DFT results

r²SCAN on HSE06 geometries gives substitutional vanadium on the Si site in 3C-SiC (3C polytype, charge -1, spin 1, about Td symmetry, nucleus: C with 4 Si at 1.88 to 1.90 Å, 3.61 Å from the atom with the most spin, mean of 12 alike) a net spin within the atom's Voronoi cell of 0.000 electrons.
HSE predicts that a defect pair of substitutional Lu on the Hf site and substitutional Lu on the Hf site (LuHf–LuHf) in monoclinic HfO₂ (charge -1, spin 1/2, about C1 symmetry, nucleus: Lu with 7 O at 2.15 to 2.32 Å, part of the defect, 2.3 Å from the atom with the most spin) (remark: this charge is never the stable one) has a net spin within the atom's Voronoi cell of -0.003 electrons, a local s-channel spin population (PAW-sphere projection) of -0.001 electrons, a net p-electron spin within the atom's projector augmented-wave sphere of -0.001 electrons, an integrated d spin density inside the atomic PAW sphere of -0.007 electrons and a f component of the site's PAW-sphere spin magnetisation of 0.004 electrons.